First-principles data

| compound | case | method | Wiberg bond index (WBI) for the Si-H bond to the departing group | central Si atomic charge (IAO) [e] | IAO charge on the leaving H [e] | Wiberg bond order (WBO) of the forming silicon–fluorine bond |
|---|---|---|---|---|---|---|
| first transition state in the aqueous cleavage of the Si-H bond of Si(SiH3)3-H (a cluster model of silicon) by HF2⁻ | 2 further explicit waters, etchant at 1 mol/L, associative path; at this point: Si-F forms | ωB97M-V/SMD//B3LYP-D4 | 0.94 | 0.20 | -0.12 | 0.13 |